Within DFT-HSE06, Zn on Si's site next to interstitial O in diamond cubic Si (Fd-3m) (charge -1, spin 1/2, about Cs symmetry, nucleus: Si with 4 Si at 2.32 to 2.37 Å, 2.32 Å from the atom with the most spin, mean of 2 alike) is found to have a Voronoi spin population of the atom of 0.033 electrons, a net s-electron spin within the atom's projector augmented-wave sphere of 0.003 electrons, a site-projected net spin of p character (PAW sphere) of 0.008 electrons and a d-orbital spin population in the atom's PAW sphere of 0.003 electrons.